Simulation summary

amorphous In-Ga-Zn oxide (In:Ga:Zn = 1:1:4), Zn atom (bonded to 4 O; 3.46 Å from the defect) at an O vacancy holding one H (charge +1; as H on metal; the missing O was bonded to 1 In and 2 Zn; nearest metals Zn at 1.7 Å, Zn at 1.7 Å, Zn at 2.8 Å, In at 3.0 Å and In at 3.3 Å) / r2SCAN (remark: such values missed their lab check; a learned potential made the glass; includes a lasting rearrangement of the glass; the sign means little, as η is near 1) / nuclear quadrupole coupling constant C_Q of ⁶⁷Zn: -11.9 MHz / quadrupole asymmetry parameter η: 0.94